Simulation summary

Ru(CH2) adsorbed on Ru(0001)
functional: rev-vdW-DF2
shortest bond from adsorbate Ru to surface Ru: 2.37 Å
shortest bond from adsorbate C to surface Ru: 2.08 Å
Ru-C bond length within the adsorbate: 2.01 Å
C-H bond length within the adsorbate: 1.10 Å